wurtzite AlAs, neutral vacant aluminum site, As-rich environment, 36 atoms per supercell; MACE-MPA-0 (machine-learned potential); formation energy: 2.59 eV
Pt in Fm-3m, (001) surface, 9.9 Å film; SevenNet-l3i5 (machine-learned potential); γ_surf: 1.56 J/m2 [measured: Pt (Fm-3m): mean surface energy = 2.28 J/m² (solid at melting point)]
PtMnSb in F-43m, cubic, (110) surface, slab thickness = 11.0 Å; BLYP; net magnetic moment μ: 1.34 μB/atom
SnGe7C4 in Cm, Sb substituting for Ge (site 1 of 7), 1 in 21; GFN1-xTB (tight binding); DOS near EF (about ±0.4 eV): 0.064 states/eV per atom
Zr3HfN4 in P-6m2, hexagonal; PET-OMAD-S (machine-learned potential); second-order elastic constant C44: 138.9 GPa
InAl5P3As3 in Cm, monoclinic, (010) surface, slab thickness = 12.0 Å; DFT-PBEsol; E_vac − E_VBM: 5.41 eV
Sn2CuAu in Pnnm, orthorhombic, (001) surface, slab thickness = 8.6 Å; SevenNet-l3i5 (machine-learned potential); γ_surf: 0.55 J/m2
ZnMg5S6 in Cmmm, orthorhombic, neutral vacant magnesium site (site 3 of 3), periodic cell with 24 atoms; DFT-PBEsol; calculated widest gap in the density of states around EF: 1.891 eV; calculated highest occupied to lowest unoccupied eigenvalue gap: 0.000 eV